{"formula": "Cd3Se2Te", "sg": "Imm2", "xc": "DFT (PBEsol)", "lowest optical phonon at the zone centre (negative if imaginary) [cm⁻¹]": 36.69, "mean lattice thermal conductivity at 300 K [W/(m K)]": 4.892, "mean lattice thermal conductivity at 300 K with a single isotope of each element [W/(m K)]": 4.954}
{"formula": "Cd4ZnSTe4", "sg": "R3m", "case": "(11-20) in-plane biaxial strain of -1%", "xc": "HSE06 hybrid DFT", "lowest optical phonon at the zone centre (negative if imaginary) [cm⁻¹]": 22.64}
{"formula": "Pt5In", "sg": "P-62m", "xc": "r2SCAN meta-GGA", "lowest optical phonon at the zone centre (negative if imaginary) [cm⁻¹]": 53.53}
{"formula": "Co3Cu intermetallic", "sg": "P4/mmm", "xc": "DFT-LDA", "lowest optical phonon at the zone centre (negative if imaginary) [cm⁻¹]": 154.9}